DFT results

clean Cu(111) surface, surface Cu atom (bonded to 9 Cu, and to C of the adsorbate; 0.1 Å above the adsorbate-free surface's top heavy atom; one of 3 alike) beside reacted CdMe2 (split into CH3Cd (on Cu) and CH3 (on Cu)), areal coverage of 1.14 per square nanometer / r2SCAN ΔSCF on r2SCAN+rVV10 geometries (remark: its lab check passed, but had no case like this; other products may be lower) / core-level Cu 2p3/2 binding energy (from the Fermi level, calibrated to one measured line) 932.63 eV / core-level Cu 2p3/2 binding-energy shift (relative to the substrate's own line) -0.18 eV / initial-state part of the Cu 2p3/2 shift (relative to the substrate's own line) -0.20 eV / final-state (screening) part of the Cu 2p3/2 shift (relative to the substrate's own line) 0.02 eV